Simulation summary

When α-V3S(110)/tetragonal ZnSiAs2(110) is calculated with r²SCAN+rVV10 (remark: this method failed a lab check: work of separation), the W_sep is 2.03 J/m^2.